| compound | space group | system | theory | result |
|---|---|---|---|---|
| α-Cu₃V₂O₈ | P1̄ | Cr_V, on 1 of 4 sublattice sites | DFT-LDA | density of states within about 0.4 eV of the Fermi energy 0.486 states/eV per atom; spin polarisation in the vicinity of the Fermi level -2.66 %; total magnetization of the cell 0.330 μ_B; largest local spin magnetic moment μ_spin 0.087 μ_B |
| Na₂PbI₄ | Cmmm | - | r²SCAN+rVV10 | calculated largest E_g near the Fermi energy 3.187 eV; calculated occupied-unoccupied gap 3.187 eV |